Crystal, Space group, Case, Theory, Remark, Substitution energy E_sub [eV]
ordered ZnSnP0.5Sb1.5, C2, "tin-site indium, substitution level 1/8", PET-OMat-S (machine-learned potential), -, -0.01
A15 GeV3, Pm-3n, "germanium-site tin, substitution level 1/8", HSE06 hybrid DFT, -, 1.23
fluorite-type Al2Pt, Fm-3m, "platinum-site bismuth, substitution level 1/16", PET-OMat-S (machine-learned potential), -, 3.30
Te4Zr5, I4/m, "zirconium-site sodium (12-fold site), substitution level 1/15", r2SCAN meta-GGA, -, 1.56
TaWMoP3, P-6m2, "Zr substituting for Ta (site 1 of 2), 1 in 6", r2SCAN meta-GGA, -, -0.70
CsS2Yb, P6_3/mmc, "sulfur-site bromine, substitution level 1/16", PET-OMat-S (machine-learned potential), -, 0.65
Cu2SnTe3, Cm, "Mg substituting for Sn, 1 in 5", PET-OMat-S (machine-learned potential), -, -1.05
CrFeW, Imma, "tungsten-site niobium, substitution level 1/12", SOGGA, doubtful: it includes the strain energy of another functional's geometry, -0.15
Nb2PdS6, C2/m, "sulfur-site bromine (site 2 of 3), substitution level 1/18", PET-OMat-S (machine-learned potential), doubtful: it includes the strain energy of another functional's geometry, 0.01
HfSnZr, P31m, "hafnium-site niobium, substitution level 1/9", rev-vdW-DF2, doubtful: it includes the strain energy of another functional's geometry, 0.49
BaSi2, P6/mmm, "Ni substituting for Si, 1 in 24", HSE06 hybrid DFT, doubtful, -1.58
Zn2SiO4, I-42d, "Te substituting for Zn, 1 in 8", DFT (PBEsol), -, 4.42
CuAl2-type AgIn2, -, "indium-site niobium, substitution level 1/16", r2SCAN+SOC, doubtful: it includes the strain energy of another functional's geometry, 1.59
Al3CuPt4Sr2, P-4m2, "copper-site lithium, substitution level 1/4", r2SCAN meta-GGA, -, -0.61
B2CuRh5Sc2, P4/mbm, "boron-site gallium, substitution level 1/8", PET-OMat-S (machine-learned potential), -, 1.16
Cr3Ni5, Cmmm, "nickel-site copper (site 1 of 3), substitution level 1/20", r2SCAN meta-GGA, doubtful, 0.19
NbMn4In, F-43m, "Hg substituting for In, 1 in 4", HSE06 hybrid DFT, doubtful: it includes the strain energy of another functional's geometry, 0.11
CoMgNNi2, P2/m, "nitrogen-site oxygen, substitution level 1/6", DFT (PBEsol), -, -0.21
Te4Ti5, I4/m, "titanium-site zirconium (7-fold site), substitution level 1/15", r2SCAN meta-GGA, -, -0.19
CSi11, Pmm2, "silicon-site tin (site 5 of 7), substitution level 1/44", r2SCAN meta-GGA, -, 0.92
C3Nb2Ti, C2/m, "carbon-site oxygen (site 1 of 2), substitution level 1/18", r2SCAN+rVV10, -, -3.53
Cd2Zn4S3Te3, P3m1, "Hg substituting for Cd (next to 3 S and 1 Te), 1 in 8", HSE06 hybrid DFT, -, 0.98
α-Sn, -, "hafnium on a lattice site, substitution level 1/32", DFT (PBEsol), -, 2.17
gamma-GeMg2O4, -, "germanium-site cadmium, substitution level 1/8", r2SCAN meta-GGA, -, 6.82
AsCuKNa, P2_1/m, "copper-site silver, substitution level 1/8", DFT (PBEsol), -, -0.10
Ag3Cu2, P4mm, "copper-site palladium (site 4 of 4), substitution level 1/16", DFT (PBEsol), -, -0.47
Cu3AsS4, I-42m, "Ge substituting for As, 1 in 4", r2SCAN meta-GGA, -, -1.22
BiSb5S2Te7, P1, "Sn substituting for Sb (site 2 of 5), 1 in 10", SevenNet-0+D3(BJ) (machine-learned potential), -, -0.38
Zn2SeTe, Cm, "S substituting for Te (site 2 of 3), 1 in 9", r2SCAN+D3(BJ)-ATM, -, -0.78
B4Ta2Ti, Immm, "tantalum-site tungsten, substitution level 1/10", AM05, doubtful: it includes the strain energy of another functional's geometry, 0.76
α-As2Te3, C2/m, "W substituting for As (6-fold site), 1 in 12", r2SCAN+rVV10, -, 0.90
altaite (PbTe), -, "lead-site tungsten, substitution level 1/16", DFT (PBEsol), -, 4.13